According to LAK with a full core hole on r²SCAN geometries, an O atom (neighbours Zn at 1.92 Å (which has 4 O), In at 2.08 Å (5 O), In at 2.08 Å (5 O); 3.91 Å from the defect) at an O vacancy (charge 0; the missing O was bonded to 2 In and 2 Zn; nearest metals In at 1.4 Å, Zn at 1.8 Å, In at 2.4 Å, Zn at 2.8 Å and In at 3.8 Å) in amorphous InGaZnO4 (a-InGaZnO4) (1 eV line broadening, absolute energy scale set by the measured peak of ZnO) (remark: such values missed their lab check; a learned potential made the glass) has an onset of the O K-edge absorption (where the cross-section reaches 0.25 Mb) of 531.25 eV, a centroid of the O K-edge absorption (over 528 to 548 eV) of 538.31 eV, a peak energy of the O K-edge absorption (1st of 3 peaks) of 533.0 eV, a peak energy of the O K-edge absorption (2nd of 3 peaks) of 535.0 eV and a peak energy of the O K-edge absorption (3rd of 3 peaks) of 539.7 eV.